Computed values

| Formula | Symmetry | Method | Remark | Formation energy [eV/atom] |
|---|---|---|---|---|
| Ba2SrCd2 | P-3m1 | AM05 | - | -0.17 |
| LiSbTe2 | R-3m | PBEsol | - | -0.44 |
| CuPt2Zn | I-4m2 | HSE06 | - | -0.36 |
| ScYN2 | P4mm | SCAN | doubtful: it includes the strain energy of another functional's geometry | -2.06 |
| RbBC | P6_3/mmc | vdW-DF3-opt1 | - | 0.30 |
| InGaBAlAs4 | Pm | r2SCAN | - | -0.20 |
| Ge3Si2C | I-4m2 | PET-OMAD-S (machine-learned potential) | - | 0.35 |
| HfWSi | Ima2 | HSE06 | doubtful: it includes the strain energy of another functional's geometry | -0.43 |
| ScSn2 | Cmcm | r2SCAN | - | -0.49 |
| CaCu3 | R-3m | HSE06 | - | -0.06 |
| ZrAlC2 | P4/mmm | RPA@r2SCAN | doubtful: it includes the strain energy of another functional's geometry | -0.08 |
| Sc2WB6 | P6/mmm | PET-OMAD-S (machine-learned potential) | - | -0.82 |
| GaB4As4Sb | Imm2 | PET-MAD-S 1.6 (machine-learned potential) | - | 0.02 |
| MgSc2SnN4 | I-42m | PBEsol | - | -1.04 |
| NbW2Pt3 | P4/mmm | HSE06 | doubtful: it includes the strain energy of another functional's geometry | -0.37 |
| MoAu3Zn2 | P4/mmm | OFR2 | doubtful: it includes the strain energy of another functional's geometry | -0.03 |